cubic Sr₁₀Al₂ClF₂₅ (Fd-3m, no. 227) by r2SCAN => electric field gradient (EFG) Vzz at aluminum nuclei 0.29 ×10²¹ V/m², aluminum electric field gradient (EFG) asymmetry parameter 0.00, absolute value of eQV_zz/h at the aluminum nucleus 1.04 MHz, Al NQR frequency ν_NQR (highest line) 0.313 MHz, electric field gradient (EFG) Vzz at chlorine nuclei 0.00 ×10²¹ V/m²
orthorhombic SrOsO₄ (Pbcm, no. 57) by r2SCAN => electric field gradient (EFG) Vzz at strontium nuclei 6.40 ×10²¹ V/m², strontium electric field gradient (EFG) asymmetry parameter 0.71, absolute value of eQV_zz/h at the strontium nucleus 47.2 MHz, Sr NQR frequency ν_NQR (highest line) 7.54 MHz
tetragonal NaTlZn₂F₆ (P4/mmm, no. 123) by r2SCAN => me* in the ab plane 0.61 m_e, electron effective mass along the c axis 0.59 m_e
monoclinic Na₂PaSb₂Se₆ (C2/m, no. 12) by r²SCAN+rVV10 => site-projected magnetic moment of Pa 0.98 μ_B
tetragonal Zr₆IrPd (I4/mmm, no. 139) by r2SCAN => number of electrons in occupied 4d states per Zr atom 3.1, mean energy of the filled zirconium 4d states measured from the Fermi level -1.62 eV, number of electrons in occupied 5d states per Ir atom 8.0, mean energy of the filled iridium 5d states measured from the Fermi level -3.17 eV, number of electrons in occupied 4d states per Pd atom 9.2, mean energy of the filled palladium 4d states measured from the Fermi level -3.79 eV
tetragonal TiFePd₆ (P4/mmm, no. 123) by r2SCAN => V/N 14.6 Å³ per atom
CaScAu2 (P4/mmm) by r2SCAN => number of electrons in occupied 3d states per Sc atom 1.9, mean energy of the filled scandium 3d states measured from the Fermi level -2.47 eV, number of electrons in occupied 5d states per Au atom 9.7, mean energy of the filled gold 5d states measured from the Fermi level -4.98 eV
trigonal MnCoZn (P3m1, no. 156) by r2SCAN => absorptive part of the interband relative permittivity at 0.5 eV 17, absorptive part of the interband relative permittivity at 0.75 eV 23, absorptive part of the interband relative permittivity at 1 eV 31, absorptive part of the interband relative permittivity at 1.25 eV 16, absorptive part of the interband relative permittivity at 1.5 eV 15, absorptive part of the interband relative permittivity at 2 eV 17